First-principles data

compound	symmetry	case	functional	remark	result
PtHfS2Se2	P-3m1	-	r²SCAN+D3(BJ)	-	cell length a 3.663 Å; unit cell dimension c 11.52 Å; mass density 7.392 g/cm^3; mean nearest-neighbor separation 2.524 Å
SrAsH	R3m	-	PBEsol+D3	-	single-crystal elastic constant C13 26.24 GPa; single-crystal elastic constant C33 61.34 GPa; single-crystal elastic constant C44 34.14 GPa; ν (Hill average) 0.249; polycrystalline P-wave velocity 4.108 km/s; S-wave velocity of the polycrystalline material 2.373 km/s
Ca3GeO5	P-43m	-	r²SCAN+rVV10	-	formation energy from the elements -2.84 eV/atom
HfPdZn2 intermetallic	F-43m	-	MACE-MPA-0 (machine-learned potential)	-	softest optical mode frequency at q = 0 (negative if unstable) 114.1 cm-1
Mg4ZnO5	Immm	-	r2SCAN	-	atomic volume 9.3 Å³ per atom
tin indium telluride (SnIn4Te7)	P-3m1	on the lattice of SnSb4Te7	OFR2	-	calculated band-gap energy 0.00 eV
barium strontium calcium fluoride (BaSrCaF6)	Imm2	-	PBEsol	-	S-wave velocity of the polycrystalline material 2.612 km/s; Debye temperature (elastic) 344.8 K
cesium potassium fluoride (CsK2F3)	P-3m1	-	N12	-	me* 0.49 mₑ
antiferroelectric NaCN	Pmmn	-	r2SCAN	-	atomic volume 15.7 Å³ per atom
RuNi3Al4	P4/mmm	-	vdW-DF-cx	-	N(E) within ~0.2 eV of EF 0.516 states/eV per atom
InBiSb2Te6	Imm2	-	MS-B86bl	doubtful: it includes the strain energy of another functional's geometry	formation energy from the elements -0.08 eV/atom
Zn2PAt	I-42d	-	LAK	-	calculated minimum direct band gap 1.892 eV
W2Nb2CN3	Pmm2	-	r2SCAN	-	N(E) within ~0.2 eV of EF 0.284 states/eV per atom
magnesium zinc platinum oxide (MgZnPt2O6)	R3	-	r2SCAN	-	atomic volume 10.6 Å³ per atom
SrIn4	I4/mmm	-	BEEF-vdW	-	N(E) within ~0.2 eV of EF 0.322 states/eV per atom
cesium aluminum hydride (Cs2AlH5)	P4/mmm	-	PBEsol+D3(BJ)	doubtful	harmonic average of the effective mass of holes over crystal directions 1.181 mₑ
HfNb intermetallic	P2_1/m	-	HSE06	without LO-TO splitting	highest phonon wavenumber at q = 0 (without LO–TO splitting) 202 cm-1
ZnHg5S2Te4	P3m1	-	PET-OMAD-S (machine-learned potential)	-	formation energy from the elements -0.18 eV/atom
BaVO2H	P4/mmm	-	HSE06	-	softest optical mode frequency at q = 0 (negative if unstable) 161.0 cm-1
Cs2Cd2SSe2	C2/m	-	PBEsol	-	atomic volume 32.5 Å³ per atom
Pd3Au intermetallic	I4/mmm	-	MACE-MPA-0 (machine-learned potential)	-	energy relative to the Pm-3m phase 6.11 meV per atom
calcium scandium hafnium oxide (CaSc2HfO6)	R-3	-	DD-PBE0+SOC	-	calculated minimum direct band gap 7.329 eV
ordered TiTe0.75Se0.25	C2	on the lattice of Hf4Te3Se	PBEsol	-	softest optical mode frequency at q = 0 (negative if unstable) 86.59 cm-1
TaNb2C3	P-6m2	on the lattice of TaMo2C3	HSE06	-	N(E) within ~0.4 eV of EF 0.548 states/eV per atom